DFT results

compound; system; method; remark; result
OH-terminated anatase TiO₂(001) (4.7 terminal OH nm⁻²); Ga atom (bonded to 3 C, and to O of the surface) of intact adsorbed GaMe3, coverage 0.78 per nm²; r2SCAN+rVV10; the real surface's full reconstruction is left out; "bond length Ga-C 1.98 Å; bond length Ga-O (to the surface) 2.13 Å; height above the adsorbate-free surface's top heavy atom 2.0 Å"
hydroxylated rutile SnO2(110), with 4.7 terminal OH and 4.7 bridging OH per nm²; "Ga atom (in C2H5Ga; bonded to C, and to 4 O of the surface) of the adsorbed product of the step O-H* + O-GaEt2* → (O)2GaEt* + C2H6 (earlier: GaEt3 binds at O-H and loses Et as C2H6), coverage 0.78 per nm²"; r2SCAN+rVV10; the product may have lower forms; "bond length Ga-C 1.96 Å; shortest bond length Ga-O (to the surface) 2.04 Å; longest bond length Ga-O (to the surface) 2.17 Å; height above the adsorbate-free surface's top heavy atom 0.3 Å"